First-principles data

Calculations on Hf4ZrSn2Sb2 (Cmcm) with r2SCAN+rVV10 yield a crystallographic density D_x of 11.04 g/cm^3, a decomposition energy ΔE_d (compound minus competing phases) of 15 meV per atom, a cohesive energy per atom of 5.61 eV atom⁻¹ and a DOS at the Fermi level of 0.32 per eV per atom.
With DFT (PBE), we obtain for tetragonal MnNiP (manganese nickel phosphide) (P4/nmm, no. 129) a crystallographic density D_x of 6.81 g/cm^3, a decomposition energy ΔE_d (compound minus competing phases) of 28 meV per atom, a cohesive energy per atom of 4.57 eV atom⁻¹ and a DOS at the Fermi level of 0.73 per eV per atom.
Calculations on trigonal Mn₂SCl₂ (P-3m1, no. 164) with r2SCAN+rVV10 yield a crystallographic density D_x of 3.48 g/cm^3 and a cohesive energy per atom of 3.96 eV atom⁻¹.
With r2SCAN meta-GGA, we obtain for cubic intermetallic SrHg (Fd-3m, no. 227) a crystallographic density D_x of 8.62 g/cm^3, a decomposition energy ΔE_d (compound minus competing phases) of 250 meV per atom, a cohesive energy per atom of 1.46 eV atom⁻¹ and a DOS at the Fermi level of 0.06 per eV per atom.
Calculations on tetragonal BiOBr (P4/nmm, no. 129) with r2SCAN meta-GGA yield a crystallographic density D_x of 7.69 g/cm^3, a decomposition energy ΔE_d (compound minus competing phases) of -67 meV per atom and a cohesive energy per atom of 3.39 eV atom⁻¹. When BiOBr (P4/nmm) is measured, the density is 8.08 g/cm³ (tetragonal, 298 K).
With r2SCAN meta-GGA, we obtain for tetragonal Rb₃SiF₇ (P4/mbm, no. 127) a crystallographic density D_x of 3.83 g/cm^3 and a cohesive energy per atom of 4.51 eV atom⁻¹.
Calculations on orthorhombic intermetallic Pd₂PtCu (Cmmm, no. 65) with DFT (PBEsol) yield a crystallographic density D_x of 14.02 g/cm^3 and a DOS at the Fermi level of 0.98 per eV per atom.
Calculations on tetragonal NaAlF₄ (sodium aluminum fluoride) (P4/mbm, no. 127) with r2SCAN meta-GGA yield a crystallographic density D_x of 2.86 g/cm^3 and a cohesive energy per atom of 4.88 eV atom⁻¹.
With r2SCAN meta-GGA, we obtain for TaVB4 (P6/mmm) a crystallographic density D_x of 9.01 g/cm^3, a cohesive energy per atom of 6.96 eV atom⁻¹ and a DOS at the Fermi level of 0.37 per eV per atom.
With r2SCAN meta-GGA, we obtain for monoclinic AgZn₂InS₄ (silver zinc indium sulfide) (Pc, no. 7) a crystallographic density D_x of 4.56 g/cm^3, a decomposition energy ΔE_d (compound minus competing phases) of 10 meV per atom and a cohesive energy per atom of 3.27 eV atom⁻¹.
With r2SCAN+rVV10, we obtain for monoclinic LaThPSe₃ (Pc, no. 7) a crystallographic density D_x of 7.12 g/cm^3, a cohesive energy per atom of 5.54 eV atom⁻¹ and a DOS at the Fermi level of 0.055 per eV per atom.
With r2SCAN+D4, we obtain for trigonal CuF (copper fluoride) (P3₁21, no. 152) a crystallographic density D_x of 5.79 g/cm^3.